According to HISS, Ag3BaSb2(110) surface [C2/m] (8.8 Å thin film) has a computed electronic band gap of 0.0 eV. At the HSE06 level, Li3SbNi2O6 [C2/m] shows a computed electronic band gap of 4.5 eV. According to vdW-DF-cx, a (11-20) slab of SnTi2N (film thickness ~8 Å, plane indexed on the ordered lattice, Pb replacing the outermost Sn atoms) has a computed electronic band gap of 0.0 eV. At the rev-vdW-DF2 level, TiHfSi [P-62m] shows a computed electronic band gap of 0.0 eV. According to r²SCAN, Pb3SrNaB3N6 [R-3m] has a computed electronic band gap of 0.5 eV. At the HSE12s level, CoScGe(10-10) surface [P-62m] (16.5 Å thin film) shows a computed electronic band gap of 0.0 eV. According to HSE06, GaCdNO(100) surface [Pca2_1] (11.6 Å thin film) has a computed electronic band gap of 1.8 eV. According to HSE12s, Hf5ScC6(010) surface [C2/m] (4.9 Å thin film) has a computed electronic band gap of 0.0 eV. At the HSE06 level, Al2NiTi(11-20) surface [P3m1] (9.8 Å thin film) shows a computed electronic band gap of 0.0 eV. According to HSE06, Mg3Hf2TaN6 [C2/m] has a computed electronic band gap of 0.0 eV. According to sX-LDA, ordered ZnS0.6Se0.4(010) surface [Imm2] (9.7 Å thin film) has a computed electronic band gap of 2.8 eV. At the HSE06 level, the (101) surface of LaAgF4 [P4/mmm] (13.2 Å film) shows a computed electronic band gap of 4.9 eV. According to PBEsol, the (110) surface of Cs2RuCl6 [Fm-3m] (3.6 Å film) has a computed electronic band gap of 0.0 eV. At the r²SCAN level, Al6Ni [P-1] shows a computed electronic band gap of 0.0 eV. According to HSE06, BiKSeTe(11-20) surface [R3m] (6.6 Å thin film) has a computed electronic band gap of 1.6 eV. According to PBEsol, the (11-20) surface of SrCaSi4 [P-3m1] (3.9 Å film) has a computed electronic band gap of 0.0 eV. According to MS-PBEl, B19′ PdTi(010) surface (9.0 Å thin film) has a computed electronic band gap of 0.0 eV. According to r²SCAN, YPd2Si [Pnma] has a computed electronic band gap of 0.0 eV. According to HSEsol, Zr3Ni2Ge4(010) surface [C2/m] (8.0 Å thin film) has a computed electronic band gap of 0.0 eV. According to PBEsol+DMFT, a (001) slab of RuMgO4 (approximately 8 Å in thickness, {101}-oriented with respect to the parent tetragonal axes) has a computed electronic band gap of 0.0 eV. According to rev-vdW-DF2, the (11-20) surface of GaB3N3P [P3m1] (7.2 Å film) has a computed electronic band gap of 0.8 eV. At the r2SCAN+D3(BJ)-ATM+SOC level, Zr2N2O(101) surface [I4/mmm] (3.8 Å thin film) shows a computed electronic band gap of 3.4 eV. According to GAM, the (11-20) surface of Al5P2AsSb2 [R3m] (4.1 Å film) has a computed electronic band gap of 2.0 eV. At the MS-B86bl level, Ti2TeSe6 [C2/m] (remark: doubtful: the gap is so narrow that the bands may be crossed or inverted) shows a computed electronic band gap of 0.1 eV.